| compound | space group | system | theory | remark | surface energy γ [J/m²] |
|---|---|---|---|---|---|
| AsCuMg | P3m1 | (11$\bar{2}$0) slab, thickness t = 8.2 Å | AM05 | doubtful: it includes the strain energy of another functional's geometry | 0.95 |
| Li$_4$SSe | P4/mmm | (101) slab, thickness t = 16.7 Å | DFT (r2SCAN) | - | 0.36 |
| Pt2Pd3Zn2 | C2/m | (100) surface, 4.4 Å film | DFT-PBEsol | - | 1.98 |
| TlNiO3 | Pnma | (100) surface, 8.0 Å film | hybrid DFT (HSE06) | doubtful: it includes the strain energy of another functional's geometry | 0.91 |
| CuSeTe | P2$_1$3 | (001) slab, thickness t = 12.6 Å | DFT-PBEsol | - | 0.25 |
| S$_3$Sc$_2$Y | P$\bar{3}$m1 | (10$\bar{1}$0) slab, thickness t = 6.4 Å | HSEsol+SOC | doubtful: it includes the strain energy of another functional's geometry | 1.30 |
| Ti2NiAl3 | P63/mmc | (10-10) surface, 13.2 Å film | DFT (LDA) | doubtful: it includes the strain energy of another functional's geometry | 1.99 |
| N$_3$NbZr$_3$ | Cmcm | (001) slab, thickness t = 9.2 Å | hybrid DFT (HSE06) | doubtful: it includes the strain energy of another functional's geometry | 1.66 |